Computed values

We ran GGA-PBE on silicon-site gallium (GaSi) in SiO₂ (#182) (1 of 12 replaced) (remark: doubtful) and found that its substitution energy is 5.62 eV.
When germanium-site aluminum (AlGe) in MgGeN₂ (#156) (1 of 9 replaced) is calculated with PET-OMat-S (machine-learned potential), the substitution energy is -1.54 eV.
When Zn substituting for Si (next to 4 Si and 4 Zr) in ZrSi2 (Cmcm) (under +1.2% of biaxial strain in the (001) plane, 1 in 20) is calculated with PET-OMAD-S (machine-learned potential), the substitution energy is 0.62 eV.
When silicon-site magnesium (MgSi) (next to 2 Ge and 2 Si) in GeSi₅ (#44) (1 of 25 replaced) is calculated with PET-OMat-S (machine-learned potential), the substitution energy is 1.80 eV.